## Pb2SnS2Te (space group Immm), -3% biaxial strain in the (001) plane
PET-OMat-S (machine-learned potential) results
volume: 28 Å^3/atom

## 2H-aluminum phosphide, -1% biaxial strain in the (0001) plane
GFN1-xTB (tight binding) results
volume: 21 Å^3/atom

## GeN3O2Y3 (space group #42), -0.75% biaxial strain in the (001) plane
DFT (r2SCAN) results
volume: 12 Å^3/atom

## Ag3In2Sn (space group P4/mmm), +0.75% uniaxial strain along [100]
DFT (LDA) results
volume: 20 Å^3/atom